Calculated properties

An S atom (bonded to O and 2 Cl) of intact adsorbed SOCl2 on amorphous HfO2 with 6.7 OH per nm² (coverage 0.84 per nm²) was studied in r2SCAN on r2SCAN+rVV10 geometries (remark: one small patch, and a learned potential made the glass; at best metastable, as a reacted form is lower; less sure, as electrons probably drifted into a level that the hole pulls down), where its Bader atomic charge q(S) in the core-hole final state, hole charge counted equals 1.33 e and its Bader electrons gained by the adsorbate upon core-hole creation (overestimates the charge transfer) equals 0.50. the gas-phase protolysis Pt(CH3)2CpI + HI → Pt(CH3)CpI2 + CH4 was studied in transition-state theory with Eckart tunneling on PW6B95-D3(BJ)//ωB97X-D3(BJ) (remark: the same calculation in ωB97M-V missed its lab check on rates), where its log10 k at 100 °C (high-pressure limit, k in cm³ molecule⁻¹ s⁻¹) equals -28.4, its log10 k at 200 °C (high-pressure limit, k in cm³ molecule⁻¹ s⁻¹) equals -25.4, its log10 k at 300 °C (high-pressure limit, k in cm³ molecule⁻¹ s⁻¹) equals -23.3 and its log10 k at 400 °C (high-pressure limit, k in cm³ molecule⁻¹ s⁻¹) equals -21.9. Within r²SCAN, the point defect In$_\text{Al}$ in AlV$_{2}$C (space group P6$_{3}$/mmc, #194) is found to have an atomic magnetic moment of indium of 0 μB, a relaxation volume of 5.8 Å³, a minimum In-V distance of 2.76 Å and a minimum In-Al distance of 2.93 Å. La on Zr's site next to Si on Zr's site in monoclinic ZrO2 (space group P21/c) (charge 0, spin 1/2, about C1 symmetry, nucleus: O with 3 Zr at 2.03 to 2.14 Å, 2.66 Å from the atom with the most spin) was studied in HSE (remark: a lower, rearranged state exists), where its ¹⁷O hyperfine coupling (A$_{xx}$ + A$_{yy}$ + A$_{zz}$)/3 equals -8.30 MHz, its anisotropic part b of the ¹⁷O hyperfine interaction (A∥ = a$_{iso}$ + 2b) equals -6.40 MHz, its electric quadrupole interaction constant eQV_zz/h of O-17 equals -0.52 MHz, its nuclear quadrupole coupling asymmetry η equals 0.29, its net spin within the atom's Voronoi cell equals 0.036 electrons and its PAW-sphere s spin population of the atom equals 0.001 electrons.